Simulation summary

[PBEsol] low-cristobalite SiO2(101) (single-silanol coverage: 4.9 nm⁻²), band of the Si-O stretch of O bonded to B and Si (mixed with the B-Cl stretch of Cl bonded to B; one mode per cell) at the reacting site after the step O-SiMe3* + BCl3 → O-BCl2* + SiMe3Cl (earlier: SiMe3(NMe2) binds at O-H and loses NMe2 as HNMe2), A_cell = 1.6 nm² (remark: such values missed their lab check in r2SCAN+rVV10; the product may have lower forms): harmonic wavenumber = 845 cm-1
[r2SCAN+rVV10//rev-vdW-DF2] HCOOH* → HCO* + OH* on Mo(321) precovered with 6.3 Br atoms/nm², lateral cell area: 1.11 nm² (remark: the same calculation in rev-vdW-DF2 missed its lab check on clean surfaces' barriers): activation barrier from the adsorbed reactant = 0.23 eV, reverse activation barrier from the separately adsorbed products = 1.86 eV, energy of the transition state less that on the clean surface, both relative to the gas = 0.81 eV
[HSE06] rhombohedral Bi2Te3, W on the Bi site (WBi): distance from the W atom to its nearest neighbour, Te (charge +3) = 2.59 Å, displacement of the W atom from the lattice site (charge +3) = 0.06 Å, distance from the W atom to its nearest neighbour, Te (charge +1) = 2.74 Å, displacement of the W atom from the lattice site (charge +1) = 0.22 Å, distance from the W atom to its nearest neighbour, Te (charge 0) = 2.80 Å, displacement of the W atom from the lattice site (charge 0) = 0.27 Å
[r2SCAN+rVV10 on rev-vdW-DF2 geometries] bare wurtzite ZnO(10-10), ordered monolayer of the phosphonic acid C11H23O3P (R-PO(OH)2 → RPO3H* + H*, R = undec-10-enyl, H* on a surface anion), 2.39 molecules per nm², 2 per cell (remark: this kind of calculation missed its lab check; such changes were mostly too negative; protons moved, so the layer isn't quite the equation's product): change in work function on coating (the step in the vacuum level, with no band bending) = 0.12 eV
[PBE0-D3(BJ)/SMD//B3LYP-D4] the aqueous oxidation of the In-P bond of In(OH)2(H2O)-PH2 (a cluster model of InP) by H2O2, 1 further explicit water, etchant at 1 mol/L, multistep oxidation (remark: this method missed its lab check; includes the metal's uptake of water; the metal may hold too few waters): Gibbs energy of the reactant complex relative to the separated reactants (25 °C) = -9.4 kJ/mol, Gibbs energy of the first transition state relative to the separated reactants (P-O forms, O-O breaks and H transfer, 25 °C) = 100.3 kJ/mol, Gibbs energy of the first intermediate relative to the separated reactants (with the bond whole and no new group other than water on the metal after the oxidant has split, 25 °C) = -316.1 kJ/mol, Gibbs energy of the second transition state relative to the separated reactants (In-O forms, 25 °C) = -304.8 kJ/mol, Gibbs energy of the second intermediate relative to the separated reactants (with the bond whole and a new group other than water on the metal after the oxidant has split, 25 °C) = -311.6 kJ/mol, Gibbs energy of the third intermediate relative to the separated reactants (with the bond whole and a new group other than water on the metal after the oxidant has split, 25 °C) = -287.4 kJ/mol
[r2SCAN] S in place of Si at the coincidence-lattice heterointerface of C54 TiSi2(001) and N-terminated wurtzite AlN(000-1), substituting on the most open Si site, one solute atom per 0.79 nm², matched at 4:9 surface cells, rotated by 0.1°, AlN strained by 2.5% and 1.9%, with a the shortest axis and c the longest (remark: not checked against measurements; an idealized interface, with no sites tried inside the AlN): segregation energy from a substitutional site in bulk TiSi2 (negative if bound) = -0.17 eV
[PBE0-D3(BJ) on r2SCAN+rVV10 geometries] a-HfAl2O5, one Ar atom, at one cell's bottleneck, in a ring of 4 Al, 1 Hf and 5 O atoms, centred 0.97 Å from the nearest atom of the undisturbed glass, closest contact Ar to Al 2.41 Å (remark: not checked against measurements; a learned potential made the glass; bonds of the glass change; a lower path may be missing): barrier to permeation (highest point of the easiest path through the glass, relative to the free gas) = 5.22 eV, barrier to diffusion (highest point of the easiest path through the glass, relative to the lowest site) = 4.04 eV
[LAK with a full core hole on r2SCAN geometries] amorphous phase of In-Ga-Zn-O with 2:3:1 cation stoichiometry, O atom (neighbours In at 2.08 Å (which has 6 O), In at 2.16 Å (6 O), In at 2.18 Å (6 O)), undefected host, quenched structure no. 1, broadening width 1 eV, energies corrected to reproduce the experimental peak in ZnO (remark: such values missed their lab check; a learned potential made the glass): onset of the O K-edge absorption (where the cross-section reaches 0.25 Mb) = 531.12 eV, centroid of the O K-edge absorption (over 528 to 548 eV) = 537.87 eV, peak energy of the O K-edge absorption (1st of 2 peaks) = 532.5 eV, peak energy of the O K-edge absorption (2nd of 2 peaks) = 536.8 eV